DFT results

When a cubic CoGa(110)/cubic BaTe(100) junction, fit 2 is calculated with r2SCAN+rVV10 (remark: this method failed a lab check: work of separation), the ideal work of separation (W_sep) is 0.803 J/m².
When an orthorhombic PtSi(011)/palmierite-type Ba3V2O8(0001) junction is calculated with r2SCAN+rVV10 (remark: this method failed a lab check: work of separation), the ideal work of separation (W_sep) is 0.850 J/m².
When a Heusler Co2FeGa(111)/trigonal BaMg2As2(0001) junction is calculated with r2SCAN+rVV10 (remark: this method failed a lab check: work of separation), the ideal work of separation (W_sep) is 2.23 J/m².
We ran r2SCAN+rVV10 on a sulvanite-type Cu3VSe4(110)/hexagonal WS2(0001) junction and found that its ideal work of separation (W_sep) is 0.401 J/m², its minimum interfacial distance is 2.20 Å and its interface dipole Δ is 0.388 eV.
When a tetragonal SmSF(001)/cubic CaS(100) junction is calculated with r2SCAN+rVV10, the ideal work of separation (W_sep) is 1.24 J/m², the minimum interfacial distance is 2.66 Å and the interface dipole Δ is 1.94 eV.
When Fm-3m CaS(100) on P4/nmm AgLaOS(102) is calculated with r2SCAN+rVV10, the ideal work of separation (W_sep) is 1.09 J/m², the minimum interfacial distance is 2.26 Å and the interface dipole Δ is -0.433 eV.
When a hexagonal SrAgP(0001)/trigonal ZrSe2(0001) junction is calculated with r2SCAN+rVV10, the ideal work of separation (W_sep) is 0.948 J/m², the minimum interfacial distance is 2.92 Å and the interface dipole Δ is -3.45 eV.
We ran r2SCAN+rVV10 on Cmc21 Cs2S3(110) on C2/c ZrMo2O8(20-1) and found that its ideal work of separation (W_sep) is 0.702 J/m², its minimum interfacial distance is 2.49 Å and its interface dipole Δ is -2.07 eV.
We ran r2SCAN+rVV10 on a monoclinic HfSe3(001)/cubic Si(110) junction and found that its ideal work of separation (W_sep) is 1.73 J/m², its minimum interfacial distance is 2.24 Å and its interface dipole Δ is -0.00650 eV.
We ran r2SCAN+rVV10 on a rock-salt KF(100)/cubic SrTiO3(100) junction, fit 3 and found that its ideal work of separation (W_sep) is 1.45 J/m², its minimum interfacial distance is 2.05 Å and its interface dipole Δ is -2.32 eV.
We ran r2SCAN+rVV10 on Cu(111)/N-ended Ta2N(11−21) (ε-Fe2N structure) and found that its separation work is 2.27 J/m², its metal–substrate work of adhesion Wa (not exceeding 2σ_metal) is 2.27 J/m², its θc is 77.0 deg and its interfacial spacing d is 1.51 Å.
When a cubic FeRh(111)/α-GaGeTe(0001) junction is calculated with r2SCAN+rVV10 (remark: this method failed a lab check: work of separation), the ideal work of separation (W_sep) is 1.31 J/m².
We ran r2SCAN+rVV10 on a cubic BaTe(100)/hexagonal CdS(11-20) junction and found that its ideal work of separation (W_sep) is 0.815 J/m², its minimum interfacial distance is 2.94 Å and its interface dipole Δ is -1.74 eV.
When an α-Pt2Si(101)/hexagonal Ru(0001) junction, fit 2 is calculated with r2SCAN+rVV10, the ideal work of separation (W_sep) is 3.50 J/m², the minimum interfacial distance is 2.52 Å and the ΔΦ (film relative to the substrate) is -0.0964 eV.
We ran r2SCAN+rVV10 on C2/m Pt3Si(11-1) on Fd-3m LiGa(111) and found that its ideal work of separation (W_sep) is 2.87 J/m², its minimum interfacial distance is 2.42 Å and its ΔΦ (film relative to the substrate) is 2.08 eV.
We ran r2SCAN+rVV10 on a cubic MgS(100)/cubic SrO(100) junction and found that its ideal work of separation (W_sep) is 1.09 J/m², its minimum interfacial distance is 2.42 Å and its interface dipole Δ is 3.12 eV.